r2SCAN ΔSCF run on 2H-WSe2 [No. 194], Mo on the W site (Mo(W)), 2H polytype, at the measured lattice, charge 0, atom: Se with 1 Mo at 2.52 Å and 2 W at 2.52 Å, 2.5 Å from the defect (remark: such values missed their lab check, which had only other elements) finished: Se 3d core-level shift relative to the perfect crystal = -0.05 eV, Se 3d initial-state CLS vs. defect-free bulk = -0.02 eV, final-state term of the Se 3d CLS (referenced to the defect-free bulk) = -0.03 eV